Task: estimate the r²SCAN+rVV10 with HSE06 band edges result for cubic CdF₂(110) grown on tetragonal MgF₂(100), lattice match 2.
Answer: valence band step from MgF₂ to CdF₂ 0.858 eV and conduction band step from MgF₂ to CdF₂ -3.55 eV

Task: estimate the r2SCAN result for the Zr₆In₂N (211) surface in No. 225.
Answer: surface energy per unit area 1.7 J m⁻²

Task: estimate the r²SCAN+rVV10 result for P63/mmc Nb2AlC(10-10) on P-1 Fe3Al2Si3(001).
Answer: smallest cross-interface atomic separation 1.95 Å and interfacial dipole -0.324 eV

Q: What does r2SCAN give for NbW9 in Cmmm?
A: The ΔHf is 0.0 eV atom⁻¹.

Task: estimate the r²SCAN+rVV10 with HSE06 band edges result for orthorhombic CaZrO₃(100) grown on tetragonal Ga₂AsP(112) [zincblende (110)].
Answer: valence band step from Ga₂AsP to CaZrO₃ -3.29 eV and conduction band step from Ga₂AsP to CaZrO₃ 0.586 eV

Q: What does r²SCAN+rVV10 with HSE06 band edges give for InSe monolayer/AuAl₂(111) (remark: this method failed a lab check: a barrier's change between two contacts, against spectra)?
A: The ΦBn is 0.224 eV and the ΦBp is 2.19 eV.

Task: estimate the r²SCAN+rVV10 with HSE06 band edges result for P42/mnm TiO2(110) on I41/amd ScVO4(101), fit 3.
Answer: valence band step from ScVO₄ to TiO₂ 0.178 eV and conduction band step from ScVO₄ to TiO₂ -0.587 eV

Task: estimate the r²SCAN+rVV10 result for cubic NaCl(100) on tetragonal SrTiN₂(001).
Answer: ideal work of separation 0.864 J m⁻², smallest cross-interface atomic separation 2.65 Å and interfacial dipole 1.30 eV

Task: estimate the r2SCAN result for HoMgPt in No. 189.
Answer: atomic volume 21 Å^3/atom

Task: estimate the r²SCAN+rVV10 with HSE06 band edges result for cubic CaS(100) grown on cubic BaO(100).
Answer: valence band step from BaO to CaS 1.05 eV and conduction band step from BaO to CaS 1.22 eV

Q: What does r²SCAN with HSE06 band edges give for the Si(110)–Al interface?
A: The ΦBn is 0.592 eV and the ΦBp is 0.527 eV.
As measured, Al on Si has a Schottky barrier for electrons of 0.69 eV (n-type, approximate typical value) and a Schottky barrier for holes of 0.58 eV (thick diode, I-V).

Q: What does r²SCAN+rVV10 with HSE06 band edges give for TiO₂(110) [P4₂/mnm] grown on orthorhombic InVO₄(010)?
A: The valence band step from InVO₄ to TiO₂ is 3.02 eV and the conduction band step from InVO₄ to TiO₂ is 1.75 eV.

Task: estimate the r²SCAN+rVV10 with HSE06 band edges result for orthorhombic Mg₂SiO₄(010) grown on orthorhombic SrCaSn(100).
Answer: valence band step from SrCaSn to Mg₂SiO₄ -5.38 eV and conduction band step from SrCaSn to Mg₂SiO₄ 0.779 eV

Task: estimate the HSE06 + spin-orbit coupling result for the Si₀.₅Ge₀.₄₀₆₂₅Sn₀.₀₉₃₇₅–Si heterointerface grown on Si₀.₈₇₅Ge₀.₁₂₅(001).
Answer: conduction band step from Si₀.₅Ge₀.₄₀₆₂₅Sn₀.₀₉₃₇₅ to Si -0.198 eV, valence band step from Si to Si₀.₅Ge₀.₄₀₆₂₅Sn₀.₀₉₃₇₅ 0.692 eV, computed band gap Eg of Si₀.₅Ge₀.₄₀₆₂₅Sn₀.₀₉₃₇₅ 0.553 eV and computed band gap Eg of Si 1.05 eV

Task: estimate the r²SCAN+rVV10 result for P63mc AlN(0001)A on C2/m MnPS3(001), fit 2.
Answer: ideal work of separation 0.979 J m⁻², smallest cross-interface atomic separation 1.62 Å and interfacial dipole 0.705 eV

Task: estimate the r2SCAN result for the (310) surface of Bi2GeO5 in Cmc21.
Answer: surface energy per unit area 0.7 J m⁻²

Q: What does HSE06 with r²SCAN's spin-orbit shift give for 1L-BiTeCl/1L-TiNBr?
A: The computed band gap Eg of TiNBr is 1.60 eV and the computed band gap Eg of BiTeCl is 1.54 eV.

Q: What does r²SCAN with HSE06 band edges give for the CdSe(0001̄)–C₄₉-TiSi₂ interface (remark: this method failed a lab check: a barrier's change between two contacts on one III–V crystal; this method failed a lab check: a barrier's change between two nitrides or other such compounds on Si or Ge)?
A: The ΦBn is -0.411 eV and the ΦBp is 1.83 eV.

Q: What does r²SCAN+rVV10 give for cubic LaSn₃(100) on rhombohedral AgInO₂(011̄2)?
A: The smallest cross-interface atomic separation is 2.29 Å and the interfacial dipole is -1.02 eV.

Q: What does r²SCAN+rVV10 give for rhombohedral PdCoO₂(0001) on tetragonal WSi₂(001), lattice match 4?
A: The ideal work of separation is 5.65 J m⁻², the smallest cross-interface atomic separation is 2.16 Å and the ΔΦ (PdCoO₂ relative to WSi₂) is -0.0880 eV.

Q: What does r²SCAN+rVV10 with HSE06 band edges give for trigonal MgBr₂(0001) grown on fluorite ThO₂(111), lattice match 2?
A: The valence band step from ThO₂ to MgBr₂ is -1.21 eV and the conduction band step from ThO₂ to MgBr₂ is -1.78 eV.

Task: estimate the r²SCAN+rVV10 result for fluorite CaF₂(110) on α-SrTa₂O₆(100).
Answer: ideal work of separation 1.10 J m⁻², smallest cross-interface atomic separation 2.29 Å and interfacial dipole -0.308 eV

Q: What does r²SCAN+rVV10 with HSE06 band edges give for cubic NaCl(110) grown on columbite CaNb₂O₆(100)?
A: The valence band step from CaNb₂O₆ to NaCl is 0.280 eV and the conduction band step from CaNb₂O₆ to NaCl is 1.68 eV.

Task: estimate the r²SCAN+rVV10 with HSE06 band edges result for cubic ZnS(110) grown on α-CdP₂(100).
Answer: valence band step from CdP₂ to ZnS -0.959 eV and conduction band step from CdP₂ to ZnS 0.328 eV